Task: estimate the r2SCAN+rVV10 result for Tl2TeO6 (P321, No. 150).
Answer: ρ 8.78 g/cm^3, signed distance to the hull of all other phases (positive above) -42 meV per atom and crystal binding energy relative to isolated atoms 3.72 eV atom⁻¹

Q: What does linear response in PBEsol give for CaAg (Cmcm, No. 63)?
A: The electron-phonon coupling constant is 0.24.

Task: estimate the r2SCAN+rVV10 result for Na2CdSe2 (Cmc21, No. 36).
Answer: ρ 4.26 g/cm^3 and crystal binding energy relative to isolated atoms 2.87 eV atom⁻¹

Task: estimate the r2SCAN result for YbCd2Sn (P4/mmm, No. 123).
Answer: phonon-limited resistivity at 300 K along the most conductive direction (r2SCAN) 14.43 μΩ·cm, resistivity ratio of the least conductive to the most conductive direction at the r2SCAN level 1.05, ρph(77 K) from Ziman's formula with r2SCAN 3.20 μΩ·cm, temperature coefficient of resistivity (TCR) due to electron-phonon scattering at 300 K, calculated with r2SCAN 0.342 % per K, Drude mean free time of electrons at 300 K from the r2SCAN functional 12.9 fs and plasma energy ħω_p (r2SCAN) 5.09 eV

Q: What does HSE06 give for BaGaSiH (P-3m1, No. 164)?
A: The calculated direct gap Eg^dir is 0.30 eV.

Q: What does r2SCAN+D4 give for La2O(IO3)(IO4) (Pca21, No. 29) (remark: without LO-TO splitting)?
A: The maximum zone-center phonon frequency (no LO-TO splitting) is 797 1/cm.

Q: What does HSE06 give for Na2PtSe2 (Cmc21, No. 36)?
A: The calculated direct gap Eg^dir is 2.40 eV.

Q: What does HSE06 give for Rb6OTe2 (P-31m)?
A: The calculated band gap is 1.85 eV.

Q: What does r2SCAN+D4 give for YHI2 (P63/mmc, No. 194)?
A: The net spin moment is 0.00 μB/atom.

Task: estimate the r2SCAN+rVV10 result for LiAgBr2 (I-42d, No. 122).
Answer: conduction-band effective mass 0.37 m₀

Task: estimate the r2SCAN+rVV10 result for RbSmSe2 (R-3m, No. 166).
Answer: ρ 5.19 g/cm^3 and signed distance to the hull of all other phases (positive above) -171 meV per atom

Task: estimate the G₀W₀@r2SCAN, before the exciton result for cesium bismuth double molybdate (P-3m1, No. 164).
Answer: calculated G0W0 band gap without excitonic effects 5.67 eV

Task: estimate the PBEsol result for Ca2MgIn3 (P3m1, No. 156) (wavelength: 300, thickness: 10).
Answer: chroma 1, α_sol (flat surface) 40 %, luminous transmittance T_lum at a film thickness of 10 nm 21 % and hyperbolic bandwidth 0.00 eV

Q: What does PBEsol give for PtCu4Zn2 (Immm, No. 71)?
A: The ρ is 11.06 g/cm^3 and the density of states at the Fermi level is 0.28 per eV per atom.

Task: estimate the r2SCAN result for Li3Zn (R-3m, No. 166).
Answer: energy width ΔE of the transparent range above the lowest plasmon resonance 0.03 eV, hyperbolic bandwidth 0.03 eV, chroma 18, L* value 93, redness (a*) -8 and CIELAB yellow-blue coordinate b* 16

Q: What does r2SCAN give for Ag2WS4 (I-42m)?
A: The ρ is 4.91 g/cm^3 and the crystal binding energy relative to isolated atoms is 4.03 eV atom⁻¹.